First-principles data

| Crystal | Symmetry | Functional | Remark | Result |
|---|---|---|---|---|
| Rb2ZnCl4 | I4/mmm | B3LYP | - | computed energy band gap 4.97 eV |
| orthorhombic ordered SnS$_{0.5}$Te$_{0.5}$ | No. 31 | PET-MAD-S 1.6 (machine-learned potential) | doubtful: it includes the strain energy of another functional's geometry | enthalpy of formation -0.36 eV/atom |